{"compound": "ordered PtSe0.5S1.5", "space_group": "#164", "method": "SCAN+rVV10", "energy of mixing from PtS2 and PtSe2 in the P-3m1 structure [meV/atom]": 3.148}
{"compound": "Ag2Al(001)", "space_group": "#129", "system": "12.0 Å thick film", "method": "AM05", "density of states within about 0.2 eV of the Fermi level [states/eV per atom]": 0.416}
{"compound": "Y3PdCu2", "space_group": "#123", "method": "optB88-vdW", "density of states within about 0.4 eV of the Fermi level [states/eV per atom]": 0.753}
{"compound": "LaMn3Ge2", "space_group": "#194", "method": "PET-OMat-S (machine-learned potential)", "elastic constant C44 [GPa]": 58.90, "Poisson's ratio (Hill average)": 0.280, "longitudinal speed of sound in a polycrystal [km/s]": 4.593, "transverse speed of sound in a polycrystal [km/s]": 2.539, "elastic Debye temperature [K]": 324.6}
{"compound": "SrPb3", "space_group": "#221", "method": "r2SCAN", "lattice constant a [Å]": 5.007, "density [g/cm³]": 9.381, "mean distance to the nearest neighbour [Å]": 3.541, "mean distance from Sr to its 12 nearest neighbours [Å]": 3.541}
{"compound": "Hf2CuGe2(001)", "space_group": "#12", "system": "8.6 Å thick film", "method": "r2SCAN+SOC", "work function [eV]": 3.91}
{"compound": "Ba2CrO3F(100)", "space_group": "#129", "system": "3.9 Å thick film", "method": "PBEsol+DMFT", "largest lasting moment of a d shell in the paramagnet [μB]": 2.892, "largest instantaneous moment of a d shell [μB]": 3.031}
{"compound": "Sc2Zn3In3", "space_group": "#47", "method": "HSE06", "energy of formation [eV/atom]": -0.35}
{"compound": "Nb6PtGa", "space_group": "#139", "method": "SG4", "density of states within about 0.2 eV of the Fermi level [states/eV per atom]": 0.921}
{"compound": "ScZrZn2(010)", "space_group": "#63", "system": "9.3 Å thick film", "method": "r2SCAN+D3(BJ)-ATM", "density of states within about 0.2 eV of the Fermi level [states/eV per atom]": 0.956}
{"compound": "ScZr2Bi(110)", "space_group": "#63", "system": "8.3 Å thick film", "method": "PBEsol", "work function [eV]": 3.53}
{"compound": "wurtzite-derived MgGeN2", "system": "substitutional Bi on the Ge site (Bi_Ge), on 1 of 8 sublattice sites", "method": "HSE06", "substitution energy [eV]": 4.62}
{"compound": "YScIrZn", "space_group": "F-43m", "method": "HSE06", "theoretical band gap [eV]": 0.00}
{"compound": "RbMg4Sb3", "space_group": "#123", "system": "neutral Sb vacancy (V_Sb) (4-fold site), 32 atoms per supercell", "method": "PBEsol+D3(BJ)", "largest spin moment on one atom [μB]": 0.027}
{"compound": "Mn4Co5Pd", "space_group": "P4/mmm", "method": "PET-OMat-S (machine-learned potential)", "volume [Å³/atom]": 11.9}
{"compound": "BaAl2Te4(100)", "space_group": "#125", "system": "16.9 Å thick film", "method": "PBEsol", "surface energy [J/m2]": 0.22}
{"compound": "delafossite LaCuO2", "system": "substitutional Cd on the Cu site (Cd_Cu), with 25% cadmium", "method": "r2SCAN", "remark": "doubtful", "mean distance from the doped site to its 2 nearest neighbours [Å]": 2.105}
{"compound": "Sb6Se2Te7", "space_group": "#8", "system": "2D sheet, 1-layer", "method": "rVV10", "cleavage energy [J/m2]": 0.43}
{"compound": "Ru2Si", "space_group": "Pnma", "system": "Co substituting for Ru (site 2 of 2), 1 in 16", "method": "PET-OMat-S (machine-learned potential)", "substitution energy [eV]": 0.00}
{"compound": "SrAuP", "space_group": "#198", "method": "r2SCAN", "theoretical widest gap near the Fermi level [eV]": 0.800, "theoretical gap between filled and empty levels [eV]": 0.800}
{"compound": "K2LaO6I", "space_group": "#225", "method": "RS-DDH", "theoretical widest gap near the Fermi level [eV]": 5.431, "theoretical gap between filled and empty levels [eV]": 5.431}
{"compound": "MgCuP", "space_group": "P63mc", "system": "(11-20) surface, 7.9 Å film", "method": "PBEsol", "surface energy [J/m2]": 1.03}
{"compound": "Ga2AlN2P", "space_group": "#186", "system": "substitutional Si on the P site (Si_P), on 1 of 6 sublattice sites", "method": "optB88-vdW", "density of states within about 0.4 eV of the Fermi level [states/eV per atom]": 0.073}
{"compound": "K2Li2HfSe4", "space_group": "#12", "system": "neutral K vacancy (V_K), 27 atoms per supercell", "method": "r2SCAN", "largest shift of a host atom [Å]": 0.191}
{"compound": "Sr2CaO3(10-10)", "space_group": "#164", "system": "9.2 Å thick film", "method": "optB86b-vdW", "ionization energy [eV]": 3.34}
{"compound": "ordered Mg2In2.5Ga0.5(110)", "space_group": "#123", "system": "9.1 Å thick film", "method": "N12", "work function [eV]": 3.71}
{"compound": "Nb5VW4", "space_group": "P4/mmm", "system": "(101) surface, 6.3 Å film", "method": "r2SCAN+rVV10", "theoretical band gap [eV]": 0.00}
{"compound": "Mg2Ni3Si Laves phase", "system": "neutral Si-on-Ni antisite defect (Si_Ni), 24-site supercell, all Δμ = 0 relative to the elemental phases", "method": "r2SCAN", "defect formation energy [eV]": 0.46}
{"compound": "AlBAs2", "space_group": "#115", "system": "substitutional Se on the As site (Se_As) (next to 2 Al and 2 B), on 1 of 16 sublattice sites", "method": "MACE-MPA-0 (machine-learned potential)", "substitution energy [eV]": -0.17}
{"compound": "PdCu4In", "space_group": "#216", "system": "substitutional Ga on the In site (Ga_In), on 1 of 4 sublattice sites", "method": "HSE06", "density of states within about 0.4 eV of the Fermi level [states/eV per atom]": 0.262}
{"compound": "Sr2ZnO2I2", "system": "substitutional S on the O site (S_O) in a sheet, on 1 of 8 sublattice sites", "method": "PBEsol", "ionization energy [eV]": 5.03}
{"compound": "Sc2Rh5P2", "space_group": "#123", "system": "neutral B at an interstitial site (B_i), 36-site supercell, all Δμ = 0 relative to the elemental phases", "method": "r2SCAN", "remark": "doubtful", "defect formation energy [eV]": 0.87}